CoFe<sub>2</sub>Ni (#123) was studied in EAM (force field) (remark: without LO-TO splitting), where its top zone-centre optical mode equals 301 cm⁻¹.